DFT results

formula & space group & expt. & theory & result \\
\hline
L12 Pd$_3$Sn & - & - & r2SCAN+rVV10 & D$_{calc}$ 11.50 g/cm³; formation energy with respect to competing phases -46 meV/atom; cohesive energy 4.73 eV/atom; electronic density of states at the Fermi level N(E$_F$) 0.21 per eV per atom \\
Tl$_2$SiS$_3$ & P$\bar{1}$, triclinic & density 5.62 g/cm³ (triclinic, experimental density) & optB86b-vdW & D$_{calc}$ 5.65 g/cm³; formation energy with respect to competing phases -14 meV/atom \\
HfBi$_2$ & Pnnm, orthorhombic & - & r2SCAN+rVV10 & D$_{calc}$ 12.48 g/cm³; formation energy with respect to competing phases 13 meV/atom; cohesive energy 4.12 eV/atom; electronic density of states at the Fermi level N(E$_F$) 0.22 per eV per atom \\
Cs$_3$MnCl$_6$ & I4/mmm, tetragonal & - & r2SCAN+U+rVV10 & D$_{calc}$ 3.18 g/cm³; formation energy with respect to competing phases 77 meV/atom \\
BaSn$_2$O$_2$(OH)$_2$ & P2$_1$/m, monoclinic & - & r2SCAN+rVV10 & D$_{calc}$ 4.99 g/cm³; formation energy with respect to competing phases 30 meV/atom; cohesive energy 4.56 eV/atom \\
ordered Ga$_{0.75}$Al$_{0.25}$P & I$\bar{4}$2m, tetragonal & - & r²SCAN & D$_{calc}$ 3.68 g/cm³; formation energy with respect to competing phases 3 meV/atom; cohesive energy 3.79 eV/atom \\
Na4P2Se6 & Cmce & - & r2SCAN+rVV10 & D$_{calc}$ 3.40 g/cm³; formation energy with respect to competing phases -25 meV/atom; cohesive energy 3.16 eV/atom \\
AgInS$_2$ & Pna2$_1$, orthorhombic & AgInS2 (chalcopyrite, I-42d): density 5 g/cm³ (low-temperature form) & r²SCAN & D$_{calc}$ 4.83 g/cm³; formation energy with respect to competing phases -31 meV/atom; cohesive energy 3.36 eV/atom \\
Rb$_2$LiGaF$_6$ & R$\bar{3}$m, rhombohedral & - & r2SCAN+rVV10 & D$_{calc}$ 4.40 g/cm³; formation energy with respect to competing phases -21 meV/atom; cohesive energy 4.31 eV/atom \\
CaCd2 & Imma & - & r²SCAN & D$_{calc}$ 5.62 g/cm³; formation energy with respect to competing phases -41 meV/atom; cohesive energy 1.78 eV/atom; electronic density of states at the Fermi level N(E$_F$) 0.56 per eV per atom \\
CaZr$_2$Rh$_3$ & P4/mmm, tetragonal & - & r²SCAN & D$_{calc}$ 7.84 g/cm³; formation energy with respect to competing phases 1 meV/atom; cohesive energy 5.74 eV/atom; electronic density of states at the Fermi level N(E$_F$) 0.52 per eV per atom \\
LaAg(CO3)2 & C2/c & - & r2SCAN+rVV10 & D$_{calc}$ 4.60 g/cm³; formation energy with respect to competing phases 31 meV/atom; cohesive energy 5.95 eV/atom \\
BiMgO$_3$ & R3, rhombohedral & - & r2SCAN+rVV10 & D$_{calc}$ 7.49 g/cm³; formation energy with respect to competing phases 75 meV/atom; cohesive energy 4.42 eV/atom \\
Mn$_2$Sn & C2/m, monoclinic & - & r²SCAN & D$_{calc}$ 7.17 g/cm³; formation energy with respect to competing phases 72 meV/atom; cohesive energy 3.23 eV/atom; electronic density of states at the Fermi level N(E$_F$) 0.51 per eV per atom \\
Ni5Zn2Sb & Cmmm & - & r²SCAN & D$_{calc}$ 9.23 g/cm³; formation energy with respect to competing phases 68 meV/atom; cohesive energy 3.72 eV/atom; electronic density of states at the Fermi level N(E$_F$) 0.65 per eV per atom \\
Sr$_3$PdAs$_2$ & Pnma, orthorhombic & - & r2SCAN+rVV10 & D$_{calc}$ 5.22 g/cm³; formation energy with respect to competing phases 6 meV/atom; cohesive energy 3.92 eV/atom \\